cubic BaZrO3 [Pm-3m], +1.2% uniaxial strain along [111] by LDA (remark: doubtful) => hole mass (harmonic mean over directions) 1.188 m_e
tetragonal KLaTi₂O₆ [I-42m] by PBEsol => calculated band gap 2.00 eV
rhombohedral BiTiO₃ [R3m] by MACE-MPA-0 (machine-learned potential) => shear modulus (Hill average) 47.24 GPa, Young's modulus (Hill average) 123.6 GPa, elastic constant C11 179.7 GPa, elastic constant C12 78.81 GPa, elastic constant C13 74.27 GPa, elastic constant C33 156.2 GPa
orthorhombic SnSeO₅ [Pnma] by SevenNet-l3i5 (machine-learned potential) => volume 16.9 Å³ per atom
rhombohedral GaSc₃O₆ [R3], -1% biaxial strain in the (0001) plane by rev-vdW-DF2 => mean electron mass 1.76 electron masses
Nb2AsP [Imm2], -1% uniaxial strain along [100] by PBE => energy relative to the unstrained cell 1.140 meV/atom, uniaxial stress, positive in tension -2.240 GPa
B2 TaW by EAM (force field) => elastic Debye temperature 311.1 K
rhombohedral ZrSn₃S₈ [R-3m] by PBE => bulk modulus 36 GPa
tetragonal LuAlN₂ [I4₁/amd] by PBE => density 8.468 g/cm³, mean distance to the nearest neighbour 2.048 Å, lattice constant a 4.604 Å, lattice constant c 8.509 Å, mean distance from the Lu site to its 6 nearest neighbours 2.300 Å
trigonal AlBN₂ [P-3m1], at 4.5 GPa by PBEsol+D3 => hole mass (harmonic mean over directions) 2.232 m_e
Zn2HgSTe2 [P3m1] by PBEsol => shear modulus (Hill average) 18.61 GPa, Young's modulus (Hill average) 49.76 GPa, elastic constant C11 75.50 GPa, elastic constant C12 36.97 GPa, elastic constant C13 34.54 GPa, elastic constant C33 96.88 GPa
rhombohedral ordered TiPtGe₀.₅Si₀.₅ [R3m] by optB88-vdW => hole mass (harmonic mean over directions) 0.707 m_e